Calculated properties

[r²SCAN] ZnCs₃F₆ (#2): formation enthalpy = -2.60 eV atom⁻¹
[GAM] SnZrAl₆ (#38) (remark: doubtful): N(E) within ~0.2 eV of EF = 0.467 states/eV per atom
[r²SCAN] Ga₂AgAsS₂ (#119), under 1 GPa pressure: calculated minimum direct band gap = 0.684 eV
[vdW-DF-cx] SnAu₂Zn (#225), with the lattice vectors of MgAu₂Sn: N(E) within ~0.2 eV of EF = 0.380 states/eV per atom, mean Fermi velocity ⟨vF⟩ = 11.97 10⁵ m/s
[r²SCAN] Cd4Zn3S6Se (R3m), +1% biaxial strain in the (0001) plane, other dimensions held: lowest zone-center optical phonon frequency (negative if imaginary) = 24.91 cm-1
[r²SCAN] Rb₂Sb₂STe₃ (#1): ε∞ (isotropic average) = 6.390, long-wavelength refractive index n∞ averaged over polarisation directions = 2.528
[LAK] K₂FrF₃ (#164), uniaxially strained by +2.4% along [0001]: V/N = 21.9 Å^3/atom
[DFT-LDA] TiSn₂S₃Se₃ (#156) (remark: without LO-TO splitting): highest optical phonon frequency at Γ = 341 cm-1
[HISS] Al₈LaZn₃ (#156), with the lattice vectors of Mg₃LaAl₈: N(E) within ~0.4 eV of EF = 0.374 states/eV per atom
[GGA-PBEsol] ErSF (#129) (remark: not the ground state): formation enthalpy = -2.86 eV atom⁻¹
[HSE] VCsOBrCl₃ (#1), under biaxial strain of -2% in the (100) plane: calculated Eg = 2.12 eV
[r²SCAN] Ag₂Ba₄AsP (#10): formation enthalpy = -0.81 eV atom⁻¹
[GGA-PBEsol] TiZr₂HfO₈ (#111): static k value = 31.3
[r²SCAN] BiInY₂O₇ (#40) (remark: doubtful: the cell and its end members may not have kept one structure): mixing energy relative to Y₃BiO₇ and In₃BiO₇ in the Cmcm structure = -15.10 meV/atom
[r2SCAN+SOC] Cu₂TaZr₃Hf₂ (#107): N(E) within ~0.4 eV of EF = 0.863 states/eV per atom, mixing energy relative to HfZr₂Cu and HfTa₂Cu in the P4/mmm structure = 20.86 meV/atom
[r²SCAN] TaAu₃SSe₃ (#160): V/N = 27.5 Å^3/atom